DFT results

* initial complex formed between ScBr₃ and H₂O₂ in the gas phase before protolytic cleavage to Sc(OOH)Br₂ and HBr, spin singlet: ωB97X-D3(BJ) Sc–Br separation for the bond that undergoes scission in the reaction 2.46 angstrom, MBO of the Sc–Br bond that breaks in the reaction 0.95, H–O separation for the bond that undergoes scission in the reaction 0.99 angstrom, MBO of the H–O bond that breaks in the reaction 0.92, Sc–O distance (bond formed in the reaction) 2.18 angstrom, Sc–O Mayer BO (bond made in the reaction) 0.39